crystal & case & method & remark & E$_{B}$(C 1s) (adsorbate-free surface E$_{vac}$ = 0, calibrated to one experimental line) [eV] \\
\hline
dehydrated a-SiO$_{2}$ surface carrying free OH groups (1.4 per nm²) alongside strained, exposed Si atoms & C atom (bonded to H, 2 C and Hf; one of 5 alike) of intact adsorbed HfCp(NMe2)3, surface coverage 0.69 nm⁻² & r2SCAN ΔSCF on r2SCAN+rVV10 geometries & its lab check passed, but had no case like this; one small patch, and a learned potential made the glass; the surface is metastable, as it has a lower form; partly dissociated, with a bond stretched by over 18% & 290.98 \\